Simulation summary

ZrW3Ge2 (I4mm, No. 107) by HSE06 => density of states within about 0.2 eV of the Fermi level 0.264 states/eV per atom
SrCuBi (I4_1md, No. 109) by GGA-PBEsol => density of states within about 0.2 eV of the Fermi level 0.326 states/eV per atom, shear modulus (Hill average) 25.06 GPa, Young's modulus (Hill average) 64.11 GPa, elastic constant C11 80.50 GPa, elastic constant C12 23.96 GPa, elastic constant C13 30.47 GPa
LiAu2Sn (Fm-3m, No. 225) by r²SCAN => density of states within about 0.2 eV of the Fermi level 0.274 states/eV per atom, Drude plasma energy (mean over directions) 7.046 eV, resistivity times mean free path, ρλ (mean over directions) 11.30 10⁻¹⁶ Ω m²
NbW2RuN4 (P3m1, No. 156) by AM05 => density of states within about 0.2 eV of the Fermi level 0.483 states/eV per atom
YNiCuZn (R3m) by LDA => density of states within about 0.2 eV of the Fermi level 0.553 states/eV per atom, mean Fermi velocity 5.181 10⁵ m/s
LaLiAuAg (R3m, No. 160) by HSE03 => density of states within about 0.2 eV of the Fermi level 0.755 states/eV per atom, mean Fermi velocity 3.094 10⁵ m/s
Eu2O2Se (P-3m1, No. 164), -3% uniaxial strain along [11-20], other dimensions held by r²SCAN => density of states within about 0.2 eV of the Fermi level 0.814 states/eV per atom, spin polarisation near the Fermi level 93.55 %, largest spin moment on one atom 6.127 μB, energy relative to the unstrained cell 8.503 meV/atom, uniaxial stress, positive in tension -5.076 GPa
Ti3Pd5 (P4/mmm, No. 123), +3% biaxial strain in the (001) plane by WC => density of states within about 0.2 eV of the Fermi level 0.659 states/eV per atom
VTaC (P2_1/m, No. 11) by r²SCAN => density of states within about 0.2 eV of the Fermi level 0.333 states/eV per atom, Drude plasma energy (mean over directions) 2.915 eV, resistivity times mean free path, ρλ (mean over directions) 23.55 10⁻¹⁶ Ω m²
LaWF6 (Fm-3m, No. 225), on the lattice of ScWF6 by r²SCAN+SOC => density of states within about 0.2 eV of the Fermi level 0.954 states/eV per atom
Ca2RhLiN (P4/mmm, No. 123), on the lattice of Ca2RhAgN by SG4 => density of states within about 0.2 eV of the Fermi level 0.511 states/eV per atom
Zr2CO (R-3m, No. 166), at 2 GPa by HSE06 => density of states within about 0.2 eV of the Fermi level 0.232 states/eV per atom, mean Fermi velocity 7.579 10⁵ m/s
Cu2STe (P-4m2, No. 115), +0.8% biaxial strain in the (100) plane by r²SCAN => density of states within about 0.2 eV of the Fermi level 0.612 states/eV per atom, mean Fermi velocity 4.751 10⁵ m/s, Drude plasma energy (mean over directions) 4.711 eV, resistivity times mean free path, ρλ (mean over directions) 13.45 10⁻¹⁶ Ω m², energy relative to the unstrained cell 0.942 meV/atom, mean in-plane stress, positive in tension 0.780 GPa
TiNi2Si2 (I4/mmm, No. 139), at 10 GPa by HSE06 => density of states within about 0.2 eV of the Fermi level 0.516 states/eV per atom
Sc3P2Se (Immm, No. 71) by r²SCAN+SOC => density of states within about 0.2 eV of the Fermi level 0.290 states/eV per atom
Pd4S (P-421c), +1.2% uniaxial strain along [100] by r²SCAN => density of states within about 0.2 eV of the Fermi level 0.504 states/eV per atom, energy relative to the unstrained cell 0.889 meV/atom, uniaxial stress, positive in tension 1.590 GPa
SrLa2Hg3 (P4/mmm, No. 123), +4.5% shear strain between [100] and [001] by GGA-PBEsol => density of states within about 0.2 eV of the Fermi level 0.998 states/eV per atom, energy relative to the unstrained cell 4.576 meV/atom, shear stress 1.111 GPa
Pt2CoIn (P4/mmm) by MS1 => density of states within about 0.2 eV of the Fermi level 0.428 states/eV per atom, mean Fermi velocity 4.206 10⁵ m/s, spin polarisation near the Fermi level -46.15 %, largest spin moment on one atom 1.914 μB
TaCo4Al5 (P4/mmm) by mBEEF => density of states within about 0.2 eV of the Fermi level 0.418 states/eV per atom
Sc2CuSn (P4/mmm, No. 123) by GGA-PBEsol => density of states within about 0.2 eV of the Fermi level 0.834 states/eV per atom, mean Fermi velocity 2.610 10⁵ m/s, shear modulus (Hill average) 31.23 GPa, Young's modulus (Hill average) 83.60 GPa, elastic constant C11 112.0 GPa, elastic constant C12 67.09 GPa
CoNi5 (P-6m2, No. 187) by WC => density of states within about 0.2 eV of the Fermi level 1.571 states/eV per atom, spin polarisation near the Fermi level -79.01 %, largest spin moment on one atom 1.746 μB
zirconium disilicide (ZrSi2) (P6/mmm, No. 191) by mBEEF => density of states within about 0.2 eV of the Fermi level 0.501 states/eV per atom, mean Fermi velocity 7.587 10⁵ m/s, energy relative to the Cmcm structure 373.3 meV/atom
BaFe2PAs (I4mm, No. 107), -0.75% uniaxial strain along [100] by WC => density of states within about 0.2 eV of the Fermi level 0.601 states/eV per atom
SrMgAgAl2 (Imm2, No. 44), on the lattice of SrMgInAl2 by GGA-PBEsol => density of states within about 0.2 eV of the Fermi level 0.548 states/eV per atom, Drude plasma energy (mean over directions) 5.142 eV, resistivity times mean free path, ρλ (mean over directions) 13.40 10⁻¹⁶ Ω m²
alpha-ThSi2-type lanthanum disilicide by rMS-RPBEl => density of states within about 0.2 eV of the Fermi level 0.442 states/eV per atom
Rb2KPdCl5F (Cm, No. 8) by GGA-PBEsol (remark: doubtful: the average over energy may be far from the value at the Fermi level itself, and can even change the other way) => density of states within about 0.2 eV of the Fermi level 0.512 states/eV per atom
TiNbZn (Imm2, No. 44) by rMS-RPBEl => density of states within about 0.2 eV of the Fermi level 0.648 states/eV per atom, mean Fermi velocity 3.567 10⁵ m/s
rutile molybdenum(IV) oxide by PBEsol+SOC => density of states within about 0.2 eV of the Fermi level 0.457 states/eV per atom, largest spin moment on one atom 1.712 μB, largest orbital moment on one atom, in size 0.067 μB
NiZnSi (Pmmm, No. 47), on the lattice of NiZnGa by AM05 => density of states within about 0.2 eV of the Fermi level 0.465 states/eV per atom, mean Fermi velocity 6.100 10⁵ m/s, largest spin moment on one atom 0.000 μB
HfRuCuSi2 (I-4m2, No. 119) by GGA-PBEsol => density of states within about 0.2 eV of the Fermi level 0.650 states/eV per atom, shear modulus (Hill average) 70.19 GPa, Young's modulus (Hill average) 187.5 GPa, elastic constant C11 239.3 GPa, elastic constant C12 161.4 GPa, elastic constant C13 155.5 GPa
SnZn4Se2Te3 (R3m, No. 160) by LDA => density of states within about 0.2 eV of the Fermi level 0.162 states/eV per atom
SnGe (P-6m2), -3% uniaxial strain along [0001] by optPBE-vdW => density of states within about 0.2 eV of the Fermi level 0.067 states/eV per atom, energy relative to the unstrained cell 9.060 meV/atom, uniaxial stress, positive in tension -3.173 GPa